DFT results

r2SCAN+rVV10 predicts that the reaction AlBr2* + F* + HBr(g) → AlBr3* + HF(g) at a top Al atom (originally bonded to 2 O and 2 F) on amorphous Al2O3 film surface carrying 7.2 fluorine atoms per nm² (1.11 nm² cell) (remark: not checked against measurements; a state may be metastable; one patch of a glass that a learned potential made; the surface is metastable, as it has a lower form) has a reaction energy for uptake of the ligand of 1.46 eV.
r2SCAN+rVV10 predicts that the reaction Zr(CH3)2* + F* + CH4(g) → Zr(CH3)3* + HF(g) at a top Zr atom (originally bonded to 6 F) on (-111)-oriented β-ZrF4 surface (1.80 nm² cell) (remark: not checked against measurements) has a reaction energy for uptake of the ligand of 2.73 eV.
HSE06-D3(BJ)//r2SCAN+rVV10 gives the reaction Zn(HCOO)* + HCOOH(g) → Zn(HCOO)2* + H* (on O) at a top Zn atom (originally bonded to 3 O) on bare (10-10) face of hexagonal wurtzite ZnO (1.34 nm² cell) (remark: not checked against measurements; a state may be metastable) a reaction energy for uptake of the ligand of -1.62 eV.
rev-vdW-DF2//r2SCAN+rVV10 gives the reaction Y* + F* + HNMe2(g) → Y(NMe2)* + HF(g) at a top Y atom (originally bonded to 8 F) on YF3(010) (1.66 nm² cell) (remark: not checked against measurements) a reaction energy for uptake of the ligand of 1.42 eV.
r2SCAN+rVV10 gives the reaction Al* + F* + Sn(acac)2(g) → Al(acac)* + SnF(acac)(g) at the added Al atom (originally bonded to 5 F) on defective α-AlF3(01-12) surface with one AlF3 added as an ad-unit (1.92 nm² cell) (remark: not checked against measurements; a state may be metastable) a reaction energy for uptake of the ligand of -1.03 eV.
r2SCAN+rVV10 predicts that the reaction RuCl2(CO)* + CO(g) → RuCl2(CO)2* at the added Ru atom (originally bonded to 3 Ru) on adatom-bearing Ru(0001) (1.57 nm² cell) (remark: not checked against measurements; a state may be metastable; its electronic state is in doubt) has a reaction energy for uptake of the ligand of -2.31 eV.
rev-vdW-DF2//r2SCAN+rVV10 predicts that the reaction Sn(CH3)2* + F* + CH4(g) → Sn(CH3)3* + HF(g) at a top Sn atom (originally bonded to 6 F) on SnF4(001) facet (1.65 nm² cell) (remark: not checked against measurements; a state may be metastable) has a reaction energy for uptake of the ligand of 1.15 eV.
RPBE//r2SCAN+rVV10 predicts that the reaction Hf* + HCOOH(g) → Hf(HCOO)* + H* (on O) at a top Hf atom (originally bonded to 5 O) on bare amorphous HfO2 surface (1.19 nm² cell) (remark: not checked against measurements; one patch of a glass that a learned potential made) has a reaction energy for uptake of the ligand of -1.60 eV.
RPBE//r2SCAN+rVV10 predicts that the reaction Zr(py)* + pyridine(g) → Zr(py)2* (py = pyridine) at a top Zr atom (originally bonded to 6 F) on β-ZrF4(100) (1.54 nm² cell) (remark: not checked against measurements; a state may be metastable) has a reaction energy for uptake of the ligand of 0.39 eV.
ωB97M-V//r2SCAN+rVV10 predicts that the reaction Ga* + F* + CH3OH(g) → Ga(OCH3)* + HF(g) at a top Ga atom (originally bonded to 5 F) on GaF3(01-12) surface at its five-coordinated site (2.01 nm² cell) (remark: not checked against measurements) has a reaction energy for uptake of the ligand of -0.28 eV.
RPBE//r2SCAN+rVV10 predicts that the reaction Hf* + F* + HI(g) → HfI* + HF(g) at a top Hf atom (originally bonded to 6 F) on non-crystalline HfF4 (1.39 nm² cell) (remark: not checked against measurements; one site of one small amorphous model) has a reaction energy for uptake of the ligand of 0.58 eV.
rev-vdW-DF2//r2SCAN+rVV10 predicts that the reaction Ti(acac)* + F* + Hacac(g) → Ti(acac)2* + HF(g) at a top Ti atom (originally bonded to 4 O and 2 F) on anatase TiO2(101) after fluorination to 10.3 F nm⁻² (1.16 nm² cell) (remark: not checked against measurements; crowded by its periodic images) has a reaction energy for uptake of the ligand of 0.33 eV.
r2SCAN+rVV10 gives the reaction Cu* + Cl* + Hhfac(g) → Cu(hfac)* + HCl(g) at a top Cu atom (originally bonded to 4 Cl) on CuCl2(001) facet (1.67 nm² cell) (remark: not checked against measurements; a lower magnetic state may exist) a reaction energy for uptake of the ligand of 1.43 eV.
RPBE//r2SCAN+rVV10 gives the reaction Zr(OCH3)3* + F* + CH3OH(g) → Zr(OCH3)4* + HF(g) at a top Zr atom (originally bonded to already come out onto the surface, 6.4 Å from its site, and has 6 F) on fluorinated m-ZrO2(-111) with 18.0 F/nm² (in a rebuilt form of the surface, 1.33 nm² cell) (remark: not checked against measurements; includes a rearrangement of the surface; the surface has many rebuilt forms, and lower ones may exist; the surface is metastable, as it has a lower form) a reaction energy for uptake of the ligand of -0.76 eV.
RPBE//r2SCAN+rVV10 predicts that the reaction La* + NMe3(g) → La(NMe3)* at a top La atom (originally bonded to 9 F) on LaF3(0001) (1.33 nm² cell) (remark: not checked against measurements) has a reaction energy for uptake of the ligand of -0.02 eV.
RPBE//r2SCAN+rVV10 predicts that the reaction ScCl* + F* + HCl(g) → ScCl2* + HF(g) at a top Sc atom (originally bonded to 5 F) on ScF3(100) at its fivefold site (1.62 nm² cell) (remark: not checked against measurements; a state may be metastable) has a reaction energy for uptake of the ligand of 0.78 eV.
HSE06-D3(BJ)//r2SCAN+rVV10 predicts that the reaction NiCl2(NMe3)* + NMe3(g) → NiCl2(NMe3)2* at a top Ni atom (originally bonded to 5 O) on clean (100) surface of NiO (1.38 nm² cell) (remark: not checked against measurements) has a reaction energy for uptake of the ligand of -0.30 eV.
ωB97M-V//r2SCAN+rVV10 gives the reaction Ni(NH3)* + NH3(g) → Ni(NH3)2* at the added Ni atom (originally bonded to 4 Cl) on NiCl2(10-14) carrying one additional NiCl2 formula unit (1.44 nm² cell) (remark: not checked against measurements) a reaction energy for uptake of the ligand of -1.29 eV.
rev-vdW-DF2//r2SCAN+rVV10 predicts that the reaction Ga(HCOO)* + F* + HCOOH(g) → Ga(HCOO)2* + HF(g) at a top Ga atom (originally bonded to 3 F and 2 O) on fluorinated β-Ga2O3(010), with 11.6 F per nm² (1.37 nm² cell) (remark: not checked against measurements; the surface is metastable, as it has a lower form) has a reaction energy for uptake of the ligand of -0.37 eV.
r2SCAN+rVV10 predicts that the reaction La(acac)* + Hacac(g) → La(acac)2* + H* (on O) at a top La atom (originally bonded to 6 O) on bare hexagonal La2O3(0001) (1.20 nm² cell) (remark: not checked against measurements; crowded by its periodic images) has a reaction energy for uptake of the ligand of -2.19 eV.
rev-vdW-DF2//r2SCAN+rVV10 gives the reaction Al* + NH3(g) → Al(NH3)* at a top Al atom (originally bonded to 4 F and 2 O) on non-crystalline AlOF (in a rebuilt form of the surface, 1.39 nm² cell) (remark: not checked against measurements; a state may be metastable; one site of one small amorphous model) a reaction energy for uptake of the ligand of -1.12 eV.
rev-vdW-DF2//r2SCAN+rVV10 predicts that the reaction In* + NH3(g) → In(NH3)* at a top In atom (originally bonded to 3 O and 3 F) on F-covered bixbyite In2O3(111) with 3.4 F atoms per nm² (1.78 nm² cell) (remark: not checked against measurements; a state may be metastable) has a reaction energy for uptake of the ligand of -0.71 eV.
ωB97M-V//r2SCAN+rVV10 gives the reaction Zr* + F* + Si(CH3)3(OCH3)(g) → Zr(OCH3)* + SiF(CH3)3(g) at a top Zr atom (originally bonded to already come out onto the surface, 6.4 Å from its site, and has 6 F) on fluorinated m-ZrO2(-111) with 18.0 F/nm² (in a rebuilt form of the surface, 1.33 nm² cell) (remark: not checked against measurements; includes a rearrangement of the surface; the surface has many rebuilt forms, and lower ones may exist; the surface is metastable, as it has a lower form) a reaction energy for uptake of the ligand of -0.50 eV.
RPBE//r2SCAN+rVV10 gives the reaction HfBr* + F* + HBr(g) → HfBr2* + HF(g) at a top Hf atom (originally bonded to 6 F) on non-crystalline HfOF2 (1.39 nm² cell) (remark: not checked against measurements; one site of one small amorphous model) a reaction energy for uptake of the ligand of 0.70 eV.